First-principles data

At the Boltzmann equation in PET-MAD, on a structure that the potential relaxed and DFT didn't level, Hg2Pt3O8 in C2/m (temperature: 300) shows a relative coherence contribution to the lattice thermal conductivity at room temperature (BTE, machine-learned potential) of 2 %, a 4ph share of the total scattering rate of heat-carrying phonons at room temperature (phonon BTE with an ML potential) of 7 % and a thermal-conductivity-weighted median phonon mean free path at room temperature from the BTE with a machine-learning interatomic potential of 31.7 nm. According to r²SCAN, Li₂NiSi₂ in I4₁/amd has an enthalpy of formation of -0.29 eV atom⁻¹. At the r²SCAN level, monoclinic lithium metatitanate shows an enthalpy of formation of -2.87 eV atom⁻¹. Experiment gives Li2TiO3 (C2/c) a formation enthalpy of -1670.7 kJ/mol (298.15 K). At the r²SCAN level, SrTaN₂ in P2₁/m shows an E_compound − E_competing phases of 120 meV per atom and a N(EF) of 0.27 per eV per atom. According to r²SCAN, KPO3 in Pnma has a net magnetization of 0.00 Bohr magnetons per atom. According to r2SCAN+rVV10, TlPbI3 in Cmcm has a net magnetization of 0.00 Bohr magnetons per atom. According to r²SCAN, Li5Mg2N3 in R-3m has an enthalpy of formation of -0.59 eV atom⁻¹. At the r²SCAN level, HfZrS in P-3m1 shows an enthalpy of formation of -1.10 eV atom⁻¹. At the r²SCAN level, Sc₂Rh₅GeB₂ in P4/mbm shows a net magnetization of 0.00 Bohr magnetons per atom. At the r²SCAN level, LuSc(BO₃)₂ in R-3 shows a net magnetization of 0.00 Bohr magnetons per atom. At the r²SCAN level, Li₅NdB₁₆O₂₈ in P1 shows an enthalpy of formation of -2.63 eV atom⁻¹. At the r2SCAN+D4 level, Cu3I4 in P-43m shows an enthalpy of formation of -0.22 eV atom⁻¹.